DFT results

## diamond cubic Si in Fd-3m, Sb on Si's site next to a vacancy of Si, net spin 0 μB at charge +1 and 1 μB at charge 0
DD-r²SCAN results
remark: the spin is unsure; such values missed their lab check
classical (Franck-Condon) emission energy for radiative electron capture at charge +1: 0.88 eV
vertical optical transition energy for electron ionization at q = 0: 1.09 eV
vertical PL energy, valence band hole captured by the defect at q = 0: 0.06 eV
vertical optical transition energy for hole ionization at q = +1: 0.27 eV

## OH-terminated amorphous InGaZnO4 (6.9 OH nm⁻²), surface O atom (bonded to Ga, and to Mo of the adsorbate; level with the adsorbate-free surface's top heavy atom) beside the adsorbed product of the step O-H* + MoO2Cl2 → O-MoO2Cl* + HCl, at a coverage of 0.86/nm²
r²SCAN+rVV10 results
remark: one small patch, and a learned potential made the glass; the surface is metastable, as it has a lower form; the product may have lower forms
internuclear distance of the oxygen-gallium bond: 1.82 angstrom
O–Mo bond length to the adsorbate: 1.83 angstrom

## clean (001) surface of C54-type TiSi2, reaction RuCpEt(CO)2 → Ru(C5H5)Et(CO)* + CO* (RuCpEt(CO)2 = dicarbonyl(cyclopentadienyl)(ethyl)ruthenium), 1.57 nm² of surface per supercell
rev-vdW-DF2//r²SCAN+rVV10 results
remark: r2SCAN+rVV10 missed its lab check on barriers; a higher saddle may lie on the way; includes a rearrangement of the surface; other bonds change too; the adsorbed molecule has a nearly broken bond; the slab has a lower form
energy barrier with respect to the adsorbed state: 0.12 eV

## SiIOC(CH3)(CHC(CH3)(O))* → acac* + SiI* on Co/Si-terminated CoSi(100), acac: acetylacetonate
harmonic transition-state theory on RPBE//rev-vdW-DF2 results
remark: the saddle has no imaginary mode on a rigid slab; close to its periodic image, so may depend on the cell's size; the barrier may be too low, as DFT didn't follow the whole path
log10 of the reverse rate constant in s⁻¹ at 300 °C, per site at unit coverages: 5.7

## bare TiN(100) slab, reaction Ru(EtCp)(dmpd) → Ru(EtCp)* + dmpd* (Ru(EtCp)(dmpd) = (2,4-dimethylpentadienyl)(ethylcyclopentadienyl)ruthenium) at a full inhibitor layer of aniline (bound by aniline → C6H6N* + ½ H2; 4.5 per nm²), 10 Pa gas pressure, 1.78 nm² cell
transition-state theory on optB88-vdW//r²SCAN+rVV10 results
remark: not checked against measurements; a surface atom is drawn up, over an unknown barrier; from a constrained structure, not a true saddle; its electronic state is in doubt; the final products' energy is unknown; with estimated vibrations
log₁₀ of the net reaction rate per surface site (s⁻¹) at 150 °C, side reactions ignored: -69.9
log₁₀ of the net reaction rate per surface site (s⁻¹) at 250 °C, side reactions ignored: -56.8
log₁₀ of the net reaction rate per surface site (s⁻¹) at 350 °C, side reactions ignored: -47.9

## Pt(CO)2 + Br⁺ + 2e⁻ channel in the electron ionization of gas-phase PtBr(CO)2
B2GP-PLYP-D3(BJ)//ωB97X-D3(BJ) results
remark: not checked against measurements
thermochemical threshold at 0 K: 13.18 eV

## gaseous InMeBr2, name: dibromo(methyl)indium
binary-encounter-Bethe (BEB) theory on Hartree-Fock orbitals with an ωB97M-V threshold results
remark: not checked against measurements
Maxwellian-averaged ionization rate coefficient at an electron temperature of 2 eV: 4e-16 m³/s
Maxwellian-averaged ionization rate coefficient at an electron temperature of 3 eV: 3.4e-15 m³/s
Maxwellian-averaged ionization rate coefficient at an electron temperature of 5 eV: 2.2e-14 m³/s
Maxwellian-averaged ionization rate coefficient at an electron temperature of 10 eV: 1.1e-13 m³/s

## BN* + * → B* + N* on Si-terminated tetragonal MoSi2(112), with * a surface site
harmonic transition-state theory on rev-vdW-DF2 results
remark: this method missed its lab check on barriers; the surface itself rearranges; an adsorbed atom has sunk below the surface
log10 of the reverse rate constant in s⁻¹ at 300 °C, per site at unit coverages: 0.1

## free pair of neutral carbon and nitrogen atoms, lowest state found, E(AB) − E(A) − E(B)
scalar-relativistic Hartree-Fock results
remark: not checked against measurements
pair interaction energy at an interatomic distance of 0.05 Å: 8784.9 eV
pair interaction energy at an interatomic distance of 0.07 Å: 5639.8 eV
pair interaction energy at an interatomic distance of 0.1 Å: 3406.2 eV
pair interaction energy at an interatomic distance of 0.125 Å: 2416.1 eV
pair interaction energy at an interatomic distance of 0.15 Å: 1783.0 eV
pair interaction energy at an interatomic distance of 0.2 Å: 1047.8 eV

## clean Ru(0001) surface, reaction MoCl5 → MoCl4* + Cl* at a full inhibitor layer of acetic acid (bound by AcOH → C2H3O2* + ½ H2; 7.6 per nm²), 1.57 nm² of surface per supercell
r²SCAN+rVV10 results
remark: not checked against measurements; the adsorbed precursor is ionized, so this holds only at about one per cell; the inhibitors move aside, over an unknown barrier
energy barrier with respect to the adsorbed state: 2.22 eV

## reaction Al(N(CH3)2)Cl* → AlCl* + N(CH3)2* on Al-terminated θ-CuAl2(001)
harmonic transition-state theory on RPBE//rev-vdW-DF2 results
remark: the surface itself rearranges
log10 of the rate constant of the forward reaction in s⁻¹ at 200 °C: 4.2
log10 of the rate constant of the forward reaction in s⁻¹ at 300 °C: 5.9
log10 of the rate constant of the forward reaction in s⁻¹ at 400 °C: 7.1

## N-precovered Mo(110) (10.7 N per nm²) with adsorbed MoI, slab area 1.12 × 10⁻¹⁴ cm² per cell
r²SCAN+rVV10//rev-vdW-DF2 results
remark: the same calculation in rev-vdW-DF2 missed its lab check on clean surfaces; the layer rearranges into a lower form than its reference
E_form (ref. Mo(s), HI(g), H2(g)): -2.34 eV